Calculations on RhMoTi<sub>3</sub> (Cmcm) with PET-MAD-S 1.6 (machine-learned potential) yield a formation energy of -0.50 eV per atom.

With r2SCAN meta-GGA, we obtain for the (0001) surface of Ni<sub>3</sub>W (P6<sub>3</sub>/mmc) (thickness t = 6.3 Å) a work function of 5.14 eV.

Calculations on a 2D form of VMo<sub>2</sub>Se<sub>5</sub>Te (Cm) (1 layer thick) with rVV10 yield a formation energy of -0.43 eV per atom.

Calculations on the (100) surface of Ca2MgPd2 (Immm) (6.5 Å film) with DFT (PBEsol) yield a density of states within about 0.2 eV of the Fermi level of 0.484 states/eV per atom.

With r2SCAN meta-GGA, we obtain for the (11-20) surface of NbZrCAs (P-3m1) (thickness t = 5.0 Å) a surface energy of 2.24 J/m².

With HSE12+SOC, we obtain for Ta3NbMo4 (Im-3m) a calculated band gap of 0.00 eV.

With PBEsol+DMFT, we obtain for Co<sub>4</sub>RuHf (F-43m) a largest lasting moment of a d shell in the paramagnet of 0.593 μB, a largest instantaneous moment of a d shell of 1.565 μB and a mass enhancement of the quasiparticles of 1.788.

Calculations on the (11-20) surface of LiBC (P6<sub>3</sub>/mmc) (thickness t = 6.9 Å) with revTPSS yield an ionization potential of 4.44 eV.